Calculated properties

Within RPBE//rev-vdW-DF2, SiHF3 adsorbed on the Si-terminated C54 TiSi2(111) surface (remark: the same calculation in rev-vdW-DF2 missed its lab check; a pose with a barely broken bond is lower; some starts fell apart, so it may be short-lived) is found to have a chemisorption or physisorption energy (negative if bound) of 0.08 eV and a formation energy (gas-phase references: HF, SiH4, H2) of -3.44 eV.

imidazole adsorbed on hydroxylated α-Al2O3(0001), with 15.3 bridging OH per nm² (molecular adsorption, coverage 0.73 nm⁻²) was studied in RPBE-D3//r2SCAN+rVV10 (remark: not checked against measurements), where its E_slab+ads − E_slab − E_ads,free equals -0.68 eV.

Sn(OtBu)4 adsorbed on bare Cu(111) (coverage 0.67 per nm², intact) was studied in rev-vdW-DF2 (remark: the same calculation in r2SCAN+rVV10 missed its lab check; partly dissociated, with a bond stretched by over 18%; at best metastable, as a reacted form is lower in r2SCAN+rVV10), where its E_slab+ads − E_slab − E_ads,free equals -1.71 eV.

CH2CCHC(CH2)OH adsorbed on Si-terminated PtSi(011) (axes b < a < c) was studied in optB88-vdW//rev-vdW-DF2 (remark: the same calculation in rev-vdW-DF2 missed its lab check), where its chemisorption or physisorption energy (negative if bound) equals -3.03 eV and its formation energy (gas-phase references: CH4, H2O, H2) equals 4.63 eV.

AlMe2(OiPr) adsorbed on Si(110), with one H on each top Si atom (coverage 0.80 per nm², intact) was studied in r2SCAN+rVV10 (remark: not checked against measurements; counts from the monomer, though the vapour can be largely dimers), where its E_slab+ads − E_slab − E_ads,free equals -0.54 eV.

atomic Cl adsorbed on Mo(110) precovered with 14.3 Si per nm² (1.12 nm² cell) was studied in RPBE//rev-vdW-DF2 (remark: the same calculation in rev-vdW-DF2 missed its lab check on clean surfaces), where its chemisorption or physisorption energy (negative if bound) equals -2.82 eV and its change in adsorption energy relative to the clean surface (positive = weaker binding) equals 1.01 eV.

Within rev-vdW-DF2, SiH2Br2 on Si-terminated tetragonal WSi2(112) (remark: this method missed its lab check) is found to have a chemisorption or physisorption energy (negative if bound) of -0.47 eV and a formation energy (gas-phase references: HBr, SiH4, H2) of -1.99 eV.

Si2Cl6 on TiN(111) covered by a full layer of O at the positions the next N atoms would take (molecular adsorption, coverage 1.08 nm⁻²) was studied in r2SCAN+rVV10 (remark: not checked against measurements; an idealized termination), where its E_slab+ads − E_slab − E_ads,free equals -0.56 eV.

Within RPA@PBEsol//r2SCAN+rVV10, MeOH adsorbed on bare monoclinic ZrO2(-111) (molecular adsorption, coverage 0.75 nm⁻²) (remark: not checked against measurements) is found to have an E_slab+ads − E_slab − E_ads,free of -1.24 eV.

SiCl2 adsorbate on a clean NiSi(010) substrate, space group Pnma (No. 62, standard setting), b shortest (molecular adsorption, coverage 0.89 nm⁻²) was studied in vdW-DF2 (remark: not checked against measurements; the thin slab distorts; the surface is metastable, as it has a lower form; at best metastable, as a reacted form is lower in r2SCAN+rVV10), where its E_slab+ads − E_slab − E_ads,free equals -1.88 eV.

TaCl5 on hydroxylated monoclinic HfO2(-111) with 2.3 terminal and 2.3 bridging OH per nm² (molecular adsorption, coverage 0.76 nm⁻²) was studied in r2SCAN+rVV10 (remark: not checked against measurements; a bond of the surface opens), where its E_slab+ads − E_slab − E_ads,free equals -2.99 eV.

Within HSE06-D3//r2SCAN+rVV10, N,N'-diisopropylformamidine adsorbed on α-cristobalite SiO2(101) with 4.9 single silanols per nm² (molecular adsorption, coverage 0.61 nm⁻²) (remark: the same calculation in r2SCAN+rVV10 missed its lab check) is found to have an E_slab+ads − E_slab − E_ads,free of -1.23 eV.

Within optB88-vdW//rev-vdW-DF2, atomic I on the mixed Si/Ti-terminated Ti5Si3(0001) surface (remark: the same calculation in rev-vdW-DF2 missed its lab check; the program warned about an electronic state) is found to have a chemisorption or physisorption energy (negative if bound) of -4.04 eV and a formation energy ΔE_f with respect to gaseous HI and H2 of -2.96 eV.

AlMe2Cl adsorbed on bare bixbyite Y2O3(111) (coverage 0.52 per nm², intact) was studied in HSE06-D3//r2SCAN+rVV10 (remark: not checked against measurements; partly dissociated, with a bond stretched by over 18%; counts from the monomer, though the vapour can be largely dimers), where its E_slab+ads − E_slab − E_ads,free equals -3.78 eV.

Within ωB97M-V//r2SCAN+rVV10, HfCl4 adsorbed on β-Si3N4(0001) with 6.0 F and 6.0 NH per nm² (coverage 0.67 per nm², intact) (remark: not checked against measurements) is found to have an E_slab+ads − E_slab − E_ads,free of -0.72 eV.

HN(CH3)2 on Rh(111) was studied in r2SCAN+rVV10//rev-vdW-DF2 (remark: the same calculation in rev-vdW-DF2 missed its lab check; the slab's lower magnetic state isn't used), where its chemisorption or physisorption energy (negative if bound) equals -1.61 eV and its formation energy (gas-phase references: CH4, NH3, H2) equals 0.50 eV.